{"compound": "amorphous HfO2 with 6.7×10¹⁴ OH/cm²", "system": "reaction Hf(NMe2)4 → HfC8H24N4(H)* (in which the surface's O-H bond parts, with what it took from the surface in brackets; Hf(NMe2)4 = tetrakis(dimethylamido)hafnium) at a full inhibitor layer of ethanethiol (bound by EtSH + OH* → C2H5S* + H2O; 3.3 per nm²), surface cell area 1.19 nm²", "method": "r2SCAN+rVV10", "remark": "an unconfirmed saddle; one patch of a glass that a learned potential made", "reacting N-H distance at the transition state [Å]": 1.60, "reacting O-H distance at the transition state [Å]": 1.08}